DFT results

Compound	Symmetry	Case	Theory	Remark	Result
B20 cobalt monosilicide	-	uniaxially strained by -1% along [111]	r²SCAN	-	elastic strain energy 1.199 meV/atom; uniaxial normal stress (compression negative) -3.540 GPa
In₂Al₂Ga₂Te₅Se	Cm, No. 8	uniaxial [010] strain of +4.5%, laterally clamped	r²SCAN+D3(BJ)	-	elastic strain energy 12.96 meV/atom; uniaxial normal stress (compression negative) 2.811 GPa
Mg₂SnSe₄	Fd3̄m, No. 227	+1.6% biaxial (001) strain at constant perpendicular cell length	PET-OMAD-S+D3(BJ) (machine-learned potential)	-	elastic strain energy 4.855 meV/atom; average in-plane stress (tensile positive) 1.988 GPa
VMnPt₄Al₂	P4mm, No. 99	+0.75% shear deformation between [100] and [001]	PET-OMat-S (machine-learned potential)	-	elastic strain energy 0.214 meV/atom; shear stress τ 0.600 GPa
Zr₃AlN	Cmcm, No. 63	+1.6% biaxial (010) strain at constant perpendicular cell length	SevenNet-0 (machine-learned potential)	-	elastic strain energy 7.715 meV/atom; average in-plane stress (tensile positive) 4.179 GPa
half-Heusler YNiBi	F4̄3m, No. 216	(001) in-plane biaxial strain of +1%	r²SCAN	-	elastic strain energy 2.639 meV/atom; average in-plane stress (tensile positive) 1.942 GPa
Chevrel-phase Mo₃S₄	-	uniaxially strained by -0.75% along [11̄00]	CHGNet 0.3.0 (machine-learned potential)	-	elastic strain energy 0.102 meV/atom; uniaxial normal stress (compression negative) -0.229 GPa
NbPdSi	Pnma, No. 62	(010) in-plane biaxial strain of +2.4%	PET-OMAD-S (machine-learned potential)	-	elastic strain energy 9.639 meV/atom; average in-plane stress (tensile positive) 5.152 GPa
Ti₂Cu₃	I4/mmm, No. 139	+2.25% shear deformation between [001] and [100]	LDA	doubtful	elastic strain energy 1.540 meV/atom; shear stress τ 1.716 GPa
YPd₄Cu₂Si	R3̄m, No. 166	(0001) in-plane biaxial strain of +1.5%	PET-OMat-S (machine-learned potential)	-	elastic strain energy 4.274 meV/atom; average in-plane stress (tensile positive) 2.948 GPa
tetragonal strontium stannate	I4/mcm, No. 140	+3% biaxial (001) strain at constant perpendicular cell length	N12	-	elastic strain energy 21.98 meV/atom; average in-plane stress (tensile positive) 8.814 GPa
rock-salt indium nitride	-	(001) in-plane biaxial strain of -2.4%	r²SCAN	-	elastic strain energy 15.89 meV/atom; average in-plane stress (tensile positive) -8.624 GPa
Mn4GaGe3	R3	+1.2% biaxial strain in the (10-10) plane	MACE-MPA-0 (machine-learned potential)	-	elastic strain energy 2.623 meV/atom; average in-plane stress (tensile positive) 2.515 GPa
Sb₄Te₃	R3̄m, No. 166	+5.4% shear deformation between [112̄0] and [0001]	SG4	-	elastic strain energy 13.69 meV/atom; shear stress τ 2.606 GPa
Sc₅AlGaN₇	R3m, No. 160	(0001) in-plane biaxial strain of -0.5%	MACE-MPA-0 (machine-learned potential)	-	elastic strain energy 0.853 meV/atom; average in-plane stress (tensile positive) -2.568 GPa
ZrIr₂Au	P4/mmm, No. 123	uniaxially strained by +1% along [001]	PET-OMAD-S (machine-learned potential)	-	elastic strain energy 1.234 meV/atom; uniaxial normal stress (compression negative) 2.538 GPa
La₃YLu₂O₉	P3m1, No. 156	uniaxially strained by +1% along [0001]	PBEsol	-	elastic strain energy 0.390 meV/atom; uniaxial normal stress (compression negative) 1.046 GPa
Zr₂SnSSe₅	Cm, No. 8	(001) in-plane biaxial strain of -0.8%	r²SCAN+D3(BJ)	-	elastic strain energy 1.393 meV/atom; average in-plane stress (tensile positive) -1.048 GPa
In₇Te₁₀	R32, No. 155	(0001) in-plane biaxial strain of -0.75%	MACE-MPA-0 (machine-learned potential)	-	elastic strain energy 0.348 meV/atom; average in-plane stress (tensile positive) -0.191 GPa
Ta₂Se₅	Pmmn, No. 59	-3% biaxial (001) strain at constant perpendicular cell length	PET-MAD-S 1.6+D3(BJ) (machine-learned potential)	-	elastic strain energy 15.45 meV/atom; average in-plane stress (tensile positive) -2.656 GPa
Ca2Au2Cu3	C2/m	+2.4% uniaxial strain along [001]	SevenNet-0 (machine-learned potential)	-	elastic strain energy 1.878 meV/atom; uniaxial normal stress (compression negative) 1.295 GPa
La2Fe2CoPtB4	C222	+0.75% uniaxial strain along [001]	PET-MAD-S 1.6 (machine-learned potential)	-	elastic strain energy 0.554 meV/atom; uniaxial normal stress (compression negative) 1.649 GPa
Cu3Au-type Ni₃Sn	-	+1% biaxial (001) strain at constant perpendicular cell length	SevenNet-l3i5 (machine-learned potential)	-	elastic strain energy 2.727 meV/atom; average in-plane stress (tensile positive) 3.279 GPa
YNiIn	P6̄2m, No. 189	+3% biaxial (101̄0) strain at constant perpendicular cell length	r²SCAN	doubtful	elastic strain energy 20.81 meV/atom
Ag₅Au₂	C2/m, No. 12	(100) in-plane biaxial strain of +2%	PET-OMAD-S (machine-learned potential)	-	elastic strain energy 5.883 meV/atom; average in-plane stress (tensile positive) 2.827 GPa
tetragonal calcium titanate	-	uniaxially strained by +1.5% along [110]	PBEsol	-	elastic strain energy 2.148 meV/atom; uniaxial normal stress (compression negative) 4.091 GPa
CdMoF₆	R3̄, No. 148	(0001) in-plane biaxial strain of +1.6%	PET-OMat-S (machine-learned potential)	doubtful: it relaxed to a cell whose proportions differ from the given one's by over 8%	elastic strain energy 0.362 meV/atom; average in-plane stress (tensile positive) 0.222 GPa
CoPtIr₂Ge₂Si₆	Pm, No. 6	-3% biaxial (001) strain at constant perpendicular cell length	r²SCAN	doubtful	elastic strain energy 34.11 meV/atom
ScBiO₄	Cmmm, No. 65	+1% biaxial (010) strain at constant perpendicular cell length	LDA	-	elastic strain energy 3.843 meV/atom; average in-plane stress (tensile positive) 4.789 GPa
Sb2Te3	R-3c	+1% uniaxial strain along [1-100]	TM	-	elastic strain energy -2.024 meV/atom; uniaxial normal stress (compression negative) -0.152 GPa
Fe₃Co₂	P3̄m1, No. 164	(0001) in-plane biaxial strain of -3%	PET-OMat-S (machine-learned potential)	-	elastic strain energy 20.79 meV/atom; average in-plane stress (tensile positive) -8.685 GPa
CdHg2S2Se	R3m	-2.25% biaxial strain in the (0001) plane, other dimensions held	r²SCAN	-	elastic strain energy 11.78 meV/atom; average in-plane stress (tensile positive) -3.101 GPa